First-principles data

DFT (r2SCAN) run on monoclinic Mg7Zn3 (C2/m) finished: second-order elastic constant C44 = 22.9 GPa, second-order elastic constant C55 = 9.1 GPa, second-order elastic constant C66 = 28.7 GPa, second-order elastic constant C15 = 6.4 GPa, second-order elastic constant C25 = -1.4 GPa, second-order elastic constant C35 = -6.2 GPa
DFT (r2SCAN) run on tetragonal Y3Co2Al5 (P4/mbm) finished: net spin moment = 0.00 Bohr magnetons per atom
DFT (r2SCAN) run on cubic Tb4Ir7Ge6 (Im-3m) finished: D(EF) = 0.30 per eV per atom
r2SCAN+rVV10 run on rhombohedral NaScIn2Br6 (R3) finished: shortest Sc–Br distance = 2.63 Å, shortest Na–Br distance = 2.85 Å, shortest In–Br distance = 3.27 Å
r2SCAN+rVV10 run on monoclinic C14H14CoN8O2 (P2_1/c) finished: second-order elastic constant C44 = 11.2 GPa, second-order elastic constant C55 = 7.3 GPa, second-order elastic constant C66 = 16.9 GPa, second-order elastic constant C15 = -3.4 GPa, second-order elastic constant C25 = -7.3 GPa, second-order elastic constant C35 = -1.8 GPa
r2SCAN+rVV10 run on monoclinic Rb2Pu2ZrSe6 (C2/m) finished: magnetic polarization J = 0.33 T
hybrid DFT (HSE06) run on trigonal CaMnTe2 (P-3m1) finished: theoretical smallest valence-to-conduction band separation at the same k-point = 1.97 eV, theoretical Eg (with SOC) = 1.81 eV
DFT (r2SCAN) run on bcc Pd finished: ε2^inter(0.5 eV) = 32, ε2^inter(0.75 eV) = 28, ε2^inter(1 eV) = 30, ε2^inter(1.25 eV) = 24, ε2^inter(1.5 eV) = 20, ε2^inter(2 eV) = 13
r2SCAN+rVV10 run on Ba2CaPd3Sb4 (P-4m2) finished: electric field gradient Vzz at Ba = 5.41 ×10²¹ V/m², EFG asymmetry (Ba) = 0.02, magnitude of the Ba quadrupole coupling constant = 30.9 MHz, maximum barium nuclear quadrupole resonance (NQR) frequency = 15.4 MHz, electric field gradient Vzz at Ca = -0.09 ×10²¹ V/m², EFG asymmetry (Ca) = 0.00
DFT (r2SCAN) run on orthorhombic HfCoGe (Pnma) finished: mean Bader effective charge QB of Hf = 1.60 e, mean Bader effective charge QB of Co = -0.56 e, mean Bader effective charge QB of Ge = -1.03 e
DFT (r2SCAN) run on monoclinic Ca8InSn2 (C2/m) finished: electric field gradient Vzz at In = 5.99 ×10²¹ V/m², EFG asymmetry (In) = 0.42, magnitude of the In quadrupole coupling constant = 112 MHz, maximum indium nuclear quadrupole resonance (NQR) frequency = 18.4 MHz, electric field gradient Vzz at Sn = -3.20 ×10²¹ V/m², EFG asymmetry (Sn) = 0.97
DFT (r2SCAN) run on NiPd3Au4 (I4/mmm) finished: abs(m_spin) on Ni (SOC) = 1.07 Bohr magnetons